Computed values

HSE06, of the electrons alone, at long wavelengths predicts that SrBiO2I (Cmcm, No. 63) has a Δn of 0.134 and a refractive index n of 2.080.

r²SCAN, of the electrons alone, at long wavelengths predicts that Na3(BF4)F2 (I-4, No. 82) has a Δn of 0.000 and a refractive index n of 1.337.